DFT results

Be4Te3O (P-43m) by PBEsol -> K0 78 GPa
ordered Ta0.5Nb1.5CN (P3m1) by SevenNet-0 (machine-learned potential) -> K0 270 GPa
BaLa2InN (P4/mmm) by PET-OMat-S (machine-learned potential) -> K0 47 GPa
NbRuPd (P6_3/mmc) by PBEsol -> K0 252 GPa
Nb2TaVC4 (R-3m) by PBEsol -> K0 324 GPa
MgScAlHfN4 (P2/m) by PET-OMAD-S (machine-learned potential) -> K0 216 GPa
Sc3NiGa3Ge2 (P-62m) by PBEsol -> K0 102 GPa
InGaAlP2As (Cm) by PBEsol -> K0 74 GPa
Ta3MoAs4 (C2) by PET-OMAD-S (machine-learned potential) -> K0 181 GPa
LaCoZnGa2 (I-4m2) by PBEsol -> K0 94 GPa
SrCdAsI (R-3m) by HSE06+D3(BJ) -> K0 31 GPa
Hg7S4Se3 (R3m) by PET-OMat-S (machine-learned potential) -> K0 44 GPa
KLiCdS2 (I-4m2) by PBEsol -> K0 27 GPa
TiNi2Si (P6_3/mmc) by PBEsol -> K0 201 GPa
ordered CdGe0.5Si0.5AsP (C2) by PET-OMAD-S (machine-learned potential) -> K0 69 GPa
Gd3GaO (P-4m2) by r2SCAN -> K0 85 GPa